First-principles data

Formula  Method  Remark  Distance to the nearest Mg atom (at the step's foot) [Å]  Magnitude of its Hirshfeld spin moment (at the step's foot) [μB]
Co monomer at an A step (square microfacet) on Mg(0001)  r2SCAN+rVV10  the adatom is metastable, as it's lower once it enters or rearranges the surface  2.60  2.01